Crystal, Symmetry, Functional, Debye temperature ΘD from the average sound velocity [K]
triclinic CsInBr3, "P-1, #2", GGA-PBEsol, 96.02
monoclinic Co3Si3Ge, "Cm, #8", SevenNet-0 (machine-learned potential), 388.5
trigonal CsTlTe, "P3m1, #156", GGA-PBEsol, 90.66
monoclinic ZnGa2Se3Te, "C2, #5", PET-OMat-S (machine-learned potential), 233.3
orthorhombic ZrPtPd2, "Cmcm, #63", GGA-PBEsol, 339.7
monoclinic Ti2B, "C2/m, #12", r²SCAN, 671.5
monoclinic SrAuSbSe3, "P21/m, #11", GGA-PBEsol, 193.0
tetragonal Ta3W, "P4/mmm, #123", PET-MAD-S 1.6 (machine-learned potential), 205.0
B5P2AsSb2, C2, PET-MAD-S 1.6 (machine-learned potential), 651.4
monoclinic BaSbP2, "C2/m, #12", MACE-MPA-0 (machine-learned potential), 198.5
orthorhombic Sr4SnSiO8, "F222, #22", r²SCAN, 334.5
monoclinic AlPtPd2, "C2/m, #12", r²SCAN, 317.9